First-principles data

formula, symmetry, system, functional, remark, result
orthorhombic lead zirconium oxide, -, "Pb-site Na (Na_Pb), at the 4h position with 8 O nearest neighbours, average bond length 2.73 Å", DD-RSH-CAM, this charge state isn't settled, "nearest-neighbour Na–O distance, charge state +3 2.47 angstrom; displacement of Na from the lattice site in charge state +3 0.17 angstrom; nearest-neighbour Na–O distance, charge state -1 2.44 angstrom; displacement of Na from the lattice site in charge state -1 0.10 angstrom"
magnesium aluminum oxide spinel, "Fd-3m, cubic", Al-site Na (Na_Al), DD-RSH-CAM, -, "nearest-neighbour Na–O distance, charge state +1 2.10 angstrom; displacement of Na from the lattice site in charge state +1 0.06 angstrom"
rhombohedral barium titanium oxide, "R3m, rhombohedral", interstitial Na atom (Naᵢ), r2SCAN meta-GGA, this charge state isn't settled, "nearest-neighbour Na–O distance, charge state 0 2.07 angstrom"
α-quartz silicon dioxide, "P3₂21, trigonal", Si-site Na (Na_Si), HSE06 hybrid DFT, -, "nearest-neighbour Na–O distance, charge state 0 2.19 angstrom; displacement of Na from the lattice site in charge state 0 1.78 angstrom"